DFT results

Task: estimate the DFT-HSE06 result for RbNb3O8 [P21/m].
Answer: cell volume per atom 17.2 Å³/atom

Q: What does DFT-HSE06 give for In5Ta5O4(CN2)F20 [Pm] (spin-paired calculation)?
A: The cell volume per atom is 20.2 Å³/atom.